Simulation summary

According to ωB97M-V//ωB97X-D3(BJ), the gas-phase dissociative electron attachment e⁻ + MoO2(OMe)2 → MoO2(OMe) + OCH3⁻ (remark: not checked against measurements) has a thermochemical threshold energy at 0 K of 2.56 eV.